GGA-PBE gives CsCl-type RuSi in Pm$\bar{3}$m a volume per atom of 13 Å³ per atom.